Calculated properties

r²SCAN on HSE06 geometries run on diamond cubic Si (space group Fd-3m), Te_Si center, charge +1, spin 1/2, about Td symmetry, nucleus: Te with 4 Si at 2.64 to 2.65 Å, part of the defect, 2.64 Å from the atom with the most spin (remark: probably depends on the cell's size; sensitive to the k-mesh; the isotropic part lacks core polarization; in a test radical the isotropic part was over 25% off the all-electron value) finished: isotropic ¹²⁵Te hyperfine coupling a = -3434 MHz, axial ¹²⁵Te hyperfine coupling b (A∥ = a + 2b) = 0.00 MHz